Computed values

wurtzite AlN with Y on 8.33% of the cation sites, with the dopants filling whole columns along c, stress-free, Al44Y4N48 cell; r2SCAN meta-GGA; κ⊥ (static, perpendicular to c, fixed strain) 8.57; low-frequency dielectric constant for E ∥ c, clamped cell 9.92
4H-SiC (space group P63mc), B on C's site, 4H polytype, charge +1, spin 1, on the quasi-cubic site of C, about Cs symmetry, nucleus: B with 4 Si at 1.93 to 2.01 Å, part of the defect and with the most spin; r2SCAN on HSE06 geometries (remark: the ground state is unsure; in a test radical the isotropic part was over 25% off the all-electron value); ¹¹B isotropic HFCC 23.5 MHz; ¹¹B anisotropic hyperfine constant b (A∥ = a + 2b) -9.21 MHz